DFT results

| formula | case | functional | remark | result |
|---|---|---|---|---|
| clean Mo(100) surface after addition of 7.6 S/nm² | recoil ejection of Mo from the surface, kick along the outward normal to Mo, 9 Mo-Mo and 4 Mo-S bonds to the surface, 1.25 Å below the highest atom, 0.79 nm² cell at 0 K, one trajectory at 8.432 eV recoil | r2SCAN molecular dynamics | - | pull-back force on Mo at 14.14 fs 3.75 eV/Å; pull-back force on Mo at 26.44 fs 3.37 eV/Å; pull-back force on Mo at 43.42 fs 1.66 eV/Å; pull-back force on Mo at 62.4 fs 1.93 eV/Å; pull-back force on Mo at 80.4 fs 1.90 eV/Å; pull-back force on Mo at 105.36 fs 1.59 eV/Å |
| N_O near the a-HfO₂/a-InGaZn₄O₇ interface | layer: amorphous InGaZn₄O₇, distance from interface 2: 0.2 Å, bonded atoms: 2 Hf + 1 Zn | HISS | one site in one model; the glass itself may hold the carrier; the same calculation in HSE06 missed its lab check | ε(+1/0) − E_VBM, a-InGaZn₄O₇ 2.89 eV; ε(0/-1) − E_VBM, a-InGaZn₄O₇ 3.31 eV |
| Si-O bond cleavage in Si(CH₂OH)(OH)₂-OSiH₃ by HF₂⁻ in water (cluster model of a low-k film or silane monolayer) | explicit solvation by 3 further H2O, 1 mol dm⁻³ etchant, by an associative mechanism | ωB97M-V/C-PCM//B3LYP-D4 | this method missed its lab check | reactant-complex free energy at 25 °C, referenced to the free reactants 8.3 kJ/mol; G_rel of the 1st TS (forming Si–F bond, 25 °C, zero at separated reactants) 36.8 kJ/mol; G(adduct intermediate) − G(separated reactants) at 25 °C 23.4 kJ/mol; Gibbs free energy of TS2 (Si–O bond cleavage with H transfer) relative to the separated reactants at 25 °C 40.0 kJ/mol; G_rel of the product complex (25 °C, reference: infinitely separated reactants) 16.4 kJ/mol |
| diffusion of the Si self-interstitial along the coincidence interface of Si-terminated CoSi2(111) with N-terminated WC-type TaN(0001) | near-coincidence 7:12 cell, rotated through 10.9°, TaN layer under -2.2% and -2.2% in-plane strain | RPBE | the same calculation in r2SCAN missed its lab check; an idealized interface; a path might leave an antisite behind; the defect's lowest form includes an antisite, and might come apart; a lower structure may exist; the clean interface may be only metastable | migration barrier in the easiest direction minus the bulk's, plus the segregation energy -2.25 eV |